formula; method; remark; base-10 logarithm of the high-pressure limiting rate constant (in s⁻¹) at 200 °C; base-10 logarithm of the high-pressure limiting rate constant (in s⁻¹) at 300 °C; base-10 logarithm of the high-pressure limiting rate constant (in s⁻¹) at 400 °C
the gas-phase reaction SiH3(NEt2) → SiH4 + EtN=CHMe; transition-state theory on r2SCAN-D4//PBE0-D3(BJ); not checked against measurements; -17.5; -12.1; -8.3
the gas-phase reaction Ti(iPr)Cl3 → TiHCl3 + propene; transition-state theory on PBE0-D3(BJ); "not checked against measurements; the saddle lies below the separated products"; -2.6; 0.1; 2.0
gas-phase reaction ZnMe(iPr) → ZnHMe + propene; transition-state theory on ωB97M(2)//PBE0-D3(BJ); not checked against measurements; -8.4; -4.6; -1.9
gas-phase reaction SiH3(OEt) → SiH4 + MeCHO; transition-state theory on PBE0-D3(BJ); not checked against measurements; -17.9; -12.5; -8.6
the gas-phase reaction Ti(C5Me5)Et3 → Ti(C5Me5)HEt2 + C2H4; transition-state theory on ωB97M(2)//PBE0-D3(BJ); not checked against measurements; -2.0; 0.7; 2.5
gas-phase reaction SiMe3(NEtMe) → SiMe3(NHMe) + C2H4; transition-state theory on PBE0-D3(BJ); not checked against measurements; -16.9; -11.6; -7.9
gas-phase reaction AlMe2(NEtMe) → AlHMe2 + MeN=CHMe; transition-state theory on r2SCAN-D4//PBE0-D3(BJ); "not checked against measurements; the saddle lies below the separated products"; -1.5; 1.1; 2.9
gas-phase reaction ZnMe(NiPr2) → ZnMe(NHiPr) + propene; transition-state theory on PBE0-D3(BJ); not checked against measurements; -14.8; -9.9; -6.4
gas-phase reaction GaCl2(NHtBu) → GaCl2(NH2) + Me2C=CH2; transition-state theory on PBE0-D3(BJ); not checked against measurements; -17.4; -12.0; -8.1
gas-phase reaction ZnH(NEtMe) → ZnH2 + MeN=CHMe; transition-state theory on ωB97M(2)//PBE0-D3(BJ); not checked against measurements; -5.3; -2.0; 0.4
gas-phase reaction Zr(nPr)(NMe2)3 → ZrH(NMe2)3 + propene; transition-state theory on PBE0-D3(BJ); not checked against measurements; -1.6; 1.0; 2.8
gas-phase reaction SnCl3(NHiPr) → SnCl3(NH2) + propene; transition-state theory on CCSD(T)//PBE0-D3(BJ); not checked against measurements; -17.5; -12.1; -8.2